First-principles data

The reaction Si2H6(g) → SiH3* + SiH3* (dissociative adsorption; SiH3 goes to the N atom and SiH3 to the Al atom) at two bonded surface atoms (bare Al and bare N) on clean (112̄0)-oriented AlN surface (1.07 nm² cell) was studied in r2SCAN+rVV10, where its length of the new Si-N bond in the product equals 1.71 Å and its length of the new Si-Al bond in the product equals 2.53 Å.